Calculated properties

wurtzite AlN (P63mc), S on N's site next to a vacancy of N, charge +1, spin 1/2, about C1 symmetry, nucleus: Al with 4 N at 1.88 to 1.89 Å, 6.02 Å from the atom with the most spin / r2SCAN on HSE06 geometries / e²qQ/h of ²⁷Al 2.28 MHz / spin density integrated over the atom's Voronoi cell 0.007 electrons
α-alumina (R-3c), defect pair of C at the O position and C at the O position (C(O)–C(O)), charge +1, spin 1/2, about C1 symmetry, nucleus: Al with 5 O at 1.83 to 2.06 Å and 1 C at 2.09 Å, 2.09 Å from the atom with the most spin / r2SCAN on HSE06 geometries / e²qQ/h of ²⁷Al -6.67 MHz / spin density integrated over the atom's Voronoi cell 0.061 electrons
hexagonal germanium dioxide, defect pair of Al at the Ge position and an interstitial H atom (Al(Ge)–H(i)), charge +1, spin 1/2, about C1 symmetry, nucleus: Al with 4 O at 1.69 to 1.82 Å, part of the defect, 1.82 Å from the atom with the most spin / HSE (remark: HSE06, which gave the structure, may spread the hole too far) / e²qQ/h of ²⁷Al -15.9 MHz / electric field gradient asymmetry parameter 0.23 / spin density integrated over the atom's Voronoi cell -0.014 electrons / atomic s spin population ρs (PAW sphere) -0.003 electrons / p-projected spin magnetization within the atom's PAW sphere -0.008 electrons / d contribution to the site's PAW-sphere spin magnetisation -0.003 electrons